- Ba3SrO4 (space group Pm-3m, cubic): rigid-ion Morse (force field) (remark: doubtful: the cell and its end members may not have kept one structure) energy relative to the composition-weighted average of BaO and SrO in their Fm-3m forms 26.71 meV per atom